Computed values

compound & symmetry & functional & E_form [eV/atom] \\
\hline
Al2 As1 Sb1 & Pmm2 & DFT (PBE) & -0.30 \\